At the AM05 level, ordered Sn0.5Ge0.5 in P63/mmc, no. 194 (remark: doubtful: it includes the strain energy of another functional's geometry) shows an energy per atom referenced to the Amm2 structure of 39.60 meV per atom.

According to RPA@r2SCAN, HgSeSnTe in R3m, no. 160 has an energy per atom referenced to the Amm2 structure of -60.43 meV per atom.

According to r2SCAN meta-GGA, intermetallic FePdNi in Imm2, no. 44 (remark: doubtful: it includes the strain energy of another functional's geometry) has an energy per atom referenced to the Amm2 structure of -3.19 meV per atom.

According to MACE-MPA-0 (machine-learned potential), tetragonal BaTiO3 in P4mm has an energy per atom referenced to the Amm2 structure of 2.73 meV per atom.

At the DFT (PBEsol) level, intermetallic WIr2Co in I4/mmm, no. 139 shows an energy per atom referenced to the Amm2 structure of 56.95 meV per atom, a Poisson's ratio from the Hill-averaged bulk and shear moduli of 0.270, a polycrystalline longitudinal elastic wave velocity vl of 5.485 km/s, a polycrystalline transverse sound velocity of 3.079 km/s and an elastic-constant Debye temperature TD of 428.0 K.

According to HSE06 hybrid DFT, strontium tin sulfide (SrSnS2) in R-3m, no. 166 (remark: doubtful: it includes the strain energy of another functional's geometry) has an energy per atom referenced to the Amm2 structure of 44.32 meV per atom.

At the MS2 level, calcium bismuth tantalum oxide (Ca2BiTaO6) in C2/m, no. 12 (remark: doubtful: it includes the strain energy of another functional's geometry) shows an energy per atom referenced to the Amm2 structure of -118.0 meV per atom.